[TPSS] Ge6Si3C in R3m (remark: doubtful: it includes the strain energy of another functional's geometry): E_f = 0.27 eV per atom